Calculated properties

Ca6FeN5 (space group No. 193); DFT-r2SCAN; energy of formation: -0.95 eV per atom